## CaTiO3 in its perovskite form, (001) film at +2% biaxial strain, space group Pmn21
r2SCAN+rVV10 results
remark: not checked against measurements
average bond length at the Ca sites: 2.485 Å
shortest Ca bond length: 2.306 Å
effective co-ordination number of calcium: 7.7
maximum atomic displacement of Ca relative to its ideal position: 0.26 Å
average bond length at the Ti sites: 1.948 Å
shortest Ti bond length: 1.885 Å

## perovskite CaSnO3, stress-free, space group Pnma
r2SCAN+rVV10 results
remark: not checked against measurements
average bond length at the Ca sites: 2.429 Å
effective co-ordination number of calcium: 6.5
average bond length at the Sn sites: 2.062 Å
effective co-ordination number of tin: 6

## CaZrO3 in its perovskite form, biaxially strained (110) film, ε = 0%, space group P-1
r2SCAN+rVV10 results
remark: not checked against measurements
average bond length at the Ca sites: 2.436 Å
shortest Ca bond length: 2.324 Å
effective co-ordination number of calcium: 6.2
maximum atomic displacement of Ca relative to its ideal position: 0.29 Å
average bond length at the Zr sites: 2.097 Å
shortest Zr bond length: 2.090 Å